compound, system, theory, remark, C_Q (e²qQ/h) of ⁶⁷Zn [MHz]
a-InGaZnO4 (cooling rate 3 K/ps), "Zn atom (bonded to 3 O and 1 H; to 4 O without the defect; 1.97 Å from the defect) at an O vacancy holding two H (charge +2; as one H on metal and a hydroxyl; the missing O was bonded to 2 In, 1 Ga and 1 Zn; nearest metals Ga at 1.9 Å, Zn at 2.1 Å, In at 2.3 Å, In at 2.5 Å and Zn at 3.3 Å)", LAK on r2SCAN geometries, such values missed their lab check; a learned potential made the glass, -38.4